Calculations on a (100) slab of Sr-Cu-Zn compound SrCuZn₃ in Cmcm, #63 (film 9.0 angstroms in thickness) with GGA-PBEsol yield a DOS within ~0.2 eV of EF of 0.594 states/eV per atom.
Calculations on a (101) slab of Ti₄CoGe₃ (titanium cobalt germanide) in I4/mcm, #140 (film 11.0 angstroms in thickness) with GGA-PBEsol yield a DOS within ~0.2 eV of EF of 0.998 states/eV per atom.
With HSE, we obtain for a (010) slab of Ca-Sc-Ni-Al compound CaScNi₂Al₄ in Amm2, #38 (film 4.0 angstroms in thickness) a DOS within ~0.2 eV of EF of 0.550 states/eV per atom.
Calculations on a (010) slab of Mg₂Rh₃Si (magnesium rhodium silicide) in Cmmm, #65 (film 6.3 angstroms in thickness) with r²SCAN yield a DOS within ~0.2 eV of EF of 0.401 states/eV per atom.
With GGA-PBEsol, we obtain for the (110) surface of CaZnIn4 in Cmcm (13.0 Å film) (remark: doubtful) a DOS within ~0.2 eV of EF of 0.400 states/eV per atom.
Calculations on WTi₂VC₄ (tungsten titanium vanadium carbide) in C2/m, #12 with GGA-PBEsol yield a DOS within ~0.2 eV of EF of 0.386 states/eV per atom, an arithmetic mean of the Voigt and Reuss shear moduli of 222.8 GPa, a modulus of elasticity (Hill average) of 540.3 GPa, a Poisson's ratio (Voigt–Reuss–Hill average) of 0.212, a longitudinal sound velocity vl (polycrystalline) of 8.660 km/s and a vt (polycrystal) of 5.234 km/s.
Calculations on a (10-10) slab of Y-Ir-Pd-Al compound Y₃IrPd₂Al₃ in P-62m, #189 (film 12.1 angstroms in thickness) with r2SCAN+SOC yield a DOS within ~0.2 eV of EF of 0.662 states/eV per atom.
With HLE17, we obtain for a (11-20) slab of VHf₂TaC₄ (vanadium hafnium tantalum carbide) in R-3m, #166 (film 7.9 angstroms in thickness) a DOS within ~0.2 eV of EF of 0.291 states/eV per atom.